Simulation summary

compound & symmetry & system & method & computed energy band gap [eV] & experimental value \\
\hline
Cs$_2$OsO$_2$F$_4$ & C2/m, No. 12 & ε = +2.4% along [001], all other strain components zero & TPSS & 1.43 & - \\
Sn$_2$Ge$_2$S$_3$Se & Cm, No. 8 & under biaxial strain of -2% in the (001) plane & HSE & 0.00 & - \\
Cu$_3$Pt & R$\bar{3}$m, No. 166 & - & HSE12s & 0.00 & Cu3Pt (disordered fcc (A1), Fm-3m): band gap 0 eV (metallic, no gap) \\
HfTi$_4$S$_{10}$ & C2/m, No. 12 & under biaxial strain of -1.6% in the (001) plane & HSE & 0.65 & - \\
Li2MgZnH6 & R3 & at 6 GPa & evGW0@r2SCAN & 5.03 & - \\
SrGa3Si & I4mm & on the lattice of SrAl3Si & GGA-PBEsol & 0.00 & - \\
Zn2GeSiN4 & I-4 & -3% biaxial strain in the (001) plane, other dimensions held & HSE & 4.51 & - \\
IrPt3 & P4/mmm & - & mBEEF & 0.00 & - \\